DFT results

YSc<sub>2</sub>Au (Immm, No. 71) was studied in r²SCAN, where its electric field gradient (EFG) V<sub>zz</sub> at gold nuclei equals -11.7 ×10²¹ V/m², its EFG asymmetry (Au) equals 0.77, its Au quadrupolar coupling constant C<sub>Q</sub> (absolute value) equals 155 MHz and its highest Au NQR frequency equals 84.6 MHz.

Within r²SCAN, NbNi<sub>2</sub>Ir (Cmcm, No. 63) is found to have an electric field gradient (EFG) V<sub>zz</sub> at iridium nuclei of 12.7 ×10²¹ V/m², an EFG asymmetry (Ir) of 0.71, an Ir quadrupolar coupling constant C<sub>Q</sub> (absolute value) of 250 MHz and a highest Ir NQR frequency of 135 MHz.

K5AuP2 (P63/mmc) was studied in r2SCAN + spin-orbit coupling (remark: The undoped crystal's own electrons and holes change the coefficient by 10 μV/K or more up to 10¹⁸ per cm³ at 600 K and up to 10¹⁹ at 900 K, and the second set's often at heavier doping and lower temperature too. Those values, of which some even have their sign reversed, hang on the gap, and on giving electrons and holes the same relaxation time. r2SCAN usually makes a gap too narrow. HSE06 gives these bands a gap of 1.23 eV), where its Seebeck coefficient along a at zero doping and T = 600 K equals -572 μV/K, its Seebeck coefficient along a at zero doping and T = 900 K equals -396 μV/K, its intrinsic S<sub>cc</sub>(600 K) equals -716 μV/K and its intrinsic S<sub>cc</sub>(900 K) equals -501 μV/K.

Within r2SCAN with HSE06 band edges, the indium/β-Ga<sub>2</sub>O<sub>3</sub> (100) contact (remark: this method failed its lab check) is found to have an n-type SBH of 0.25 eV.

Mg2La on GaN(10-10) was studied in r²SCAN, where its specific interfacial energy equals -0.97 J/m2.

Y<sub>6</sub>AlSi<sub>2</sub> (Immm, No. 71) was studied in r²SCAN, where its elastic tensor component C<sub>22</sub> equals 106 GPa.

BaIr<sub>2</sub>B<sub>2</sub> (Fddd, No. 70) was studied in r²SCAN, where its Ir quadrupolar coupling constant C<sub>Q</sub> (absolute value) equals 714 MHz and its highest Ir NQR frequency equals 364 MHz.

Within r2SCAN+rVV10, the tetragonal BST50 (110) [perovskite (100)]/cubic copper tantalum sulfide (100) interface is found to have a separation work of 0.74 J/m2 and an interface dipole potential step ΔV of -2.40 eV.

Ba<sub>2</sub>Ir<sub>2</sub>SnSi (P4mm, No. 99) was studied in r2SCAN+rVV10, where its magnetic moment per atom equals 0.0 μB per atom.

NaCr<sub>2</sub>MoF<sub>8</sub> (C2/m, No. 12) was studied in r2SCAN + spin-orbit coupling, where its μ<sub>orb</sub> of Cr (spins ∥ [3 0 −2]) equals -0.033 μB, its μ<sub>orb</sub> of Mo (spins ∥ [3 0 −2]) equals -0.068 μB and its m<sub>orb</sub>(Cr) for M ∥ b equals -0.014 μB.

Within r2SCAN with HSE06 band edges, Mn on Ga's site in wurtzite GaN (P63mc) is found to have a double donor level (2+/1+) above E<sub>v</sub> of 0.95 eV and a double donor level (2+/1+) below E<sub>c</sub> of 2.25 eV.

NiAuF6 (C2/c) was studied in r2SCAN+U, where its Au quadrupolar coupling constant C<sub>Q</sub> (absolute value) equals 378 MHz and its highest Au NQR frequency equals 189 MHz.

Within r²SCAN, SrB<sub>5</sub>O<sub>7</sub>F<sub>3</sub> (Cmc2<sub>1</sub>, No. 36) (at 600 kelvin) is found to have an a-axis lattice thermal conductivity of 2.1 W/(m K), a b-axis lattice thermal conductivity of 0.95 W/(m K) and a lattice part of the thermal conductivity along c of 2.1 W/(m K).

Within r²SCAN, ErOsB<sub>2</sub> (Pnma, No. 62) is found to have an electric field gradient (EFG) V<sub>zz</sub> at osmium nuclei of 16.7 ×10²¹ V/m², an EFG asymmetry (Os) of 0.71, an Os quadrupolar coupling constant C<sub>Q</sub> (absolute value) of 348 MHz, a highest Os NQR frequency of 188 MHz and an electric field gradient (EFG) V<sub>zz</sub> at boron nuclei of 0.37 ×10²¹ V/m².

Within r2SCAN+rVV10 with HSE06 band edges, tetragonal Cu<sub>2</sub>CdSiTe<sub>4</sub> (110) on a rhombohedral germanium telluride (11-20) substrate (remark: this method missed its lab check) is found to have a barrier height for holes going from Cu<sub>2</sub>CdSiTe<sub>4</sub> to GeTe of -0.68 eV and a barrier height for electrons going from GeTe to Cu<sub>2</sub>CdSiTe<sub>4</sub> of -0.14 eV.

K3BP2 (C2/c) was studied in r2SCAN + spin-orbit coupling, where its thermoelectric power of the undoped crystal along its lowest-resistivity direction at 900 K equals -878 μV/K, its S (undoped, second-best conducting axis, 900 K) equals -531 μV/K and its Seebeck coeff. (intrinsic, 3rd most conductive direction, 900 K) equals -30 μV/K.

Within r2SCAN + spin-orbit coupling, RaCr(AsO<sub>4</sub>)<sub>2</sub> (C2/m, No. 12) is found to have a magnetic anisotropy energy density of 0.081 MJ/m³ and a MAE of 0.088 meV per magnetic atom.

193Ir Mössbauer spectroscopy of NbMoIr<sub>2</sub> (P4/mmm, No. 123) was studied in r²SCAN, where its QS(Ir) equals 0.54 mm/s, its electric field gradient (EFG) V<sub>zz</sub> at iridium nuclei equals 3.27 ×10²¹ V/m² and its EFG asymmetry (Ir) equals 0.64.

Within r2SCAN + spin-orbit coupling, MnZrI<sub>6</sub> (P-31c, No. 163) is found to have an orbital moment μ<sub>L</sub> of Mn for spins parallel to the c axis of 0.029 μB and a μ<sub>orb</sub> of Mn (spins ∥ [1 −1 0]) of 0.027 μB.

Within r2SCAN+rVV10, 121Sb Mössbauer spectroscopy of cerium antimonide (P4/mmm, No. 123) is found to have an EFG asymmetry (Sb) of 0.02.

KNa2AuO2 (Pnnm) was studied in r²SCAN, where its electric field gradient (EFG) V<sub>zz</sub> at gold nuclei equals -54.9 ×10²¹ V/m², its EFG asymmetry (Au) equals 0.06, its Au quadrupolar coupling constant C<sub>Q</sub> (absolute value) equals 726 MHz and its highest Au NQR frequency equals 363 MHz.

Sr2Ag3AuSn4 (P-4m2) was studied in r²SCAN, where its Au quadrupolar coupling constant C<sub>Q</sub> (absolute value) equals 37.4 MHz and its highest Au NQR frequency equals 18.7 MHz.

Within HSE06, Zr vacancy in Zr3SiO8 (I-42m) (site 4d at 0 0.5 0.25) is found to have a double donor level (2+/1+) above E<sub>v</sub> of 0.78 eV and a double donor level (2+/1+) below E<sub>c</sub> of 4.87 eV.

Within r²SCAN, 99Ru Mössbauer spectroscopy of Ca<sub>2</sub>CoRuO<sub>6</sub> (P-1, No. 2) is found to have a δ<sub>IS</sub> (Ru, rel. to Ru metal) of 0.07 mm/s, an e²qQ for Ru of 0.40 mm/s, an electric field gradient (EFG) V<sub>zz</sub> at ruthenium nuclei of 5.13 ×10²¹ V/m² and an EFG asymmetry (Ru) of 0.43.